First-principles data

Mo(NMe2)4 adsorbed on bare Co(0001), intact molecule, surface coverage 0.68 nm^-2 / vdW-DF2 / d<sub>min</sub>(Mo_ads-Co_surf) 2.74 Å